Calculated properties

Ca2 Ga1 Nb1 O6 (C2/m) by r²SCAN with spin–orbit coupling → spin splitting ΔE_VB 0.00 meV, coefficient α of the SOC-induced valence-band spin splitting 0.00 eV Å, spin-splitting energy ΔE (CB) 0.00 meV, SOC-induced spin-splitting parameter α (conduction band) 0.00 eV Å
Cl4 K1 Sc1 (Pbcn) by r²SCAN with spin–orbit coupling → spin splitting ΔE_VB 0.00 meV, coefficient α of the SOC-induced valence-band spin splitting 0.00 eV Å, spin-splitting energy ΔE (CB) 0.00 meV, SOC-induced spin-splitting parameter α (conduction band) 0.00 eV Å